First-principles data

According to r2SCAN ΔSCF on r2SCAN+rVV10 geometries, a surface Hf atom (bonded to 6 O, and to Cl of the adsorbate; 2.0 Å below the adsorbate-free surface's top heavy atom) beside intact adsorbed SiMe3Cl on hydroxylated monoclinic HfO₂(-111) slab carrying 2.3 terminal OH groups, 2.3 bridging OH groups and 2.3 H₂O molecules per square nanometer of surface (coverage 0.76 per nm²) (remark: its lab check passed, but had no case like this; less sure for a transition metal in a compound) has a hafnium 4f7/2 core-electron binding energy shift (ΔCEBE) from the same level in the substrate of 0.32 eV, an initial-state contribution to the Hf 4f7/2 core-level shift relative to the substrate peak of 0.23 eV and a screening component of the substrate-referenced hafnium 4f7/2 binding-energy shift of 0.09 eV.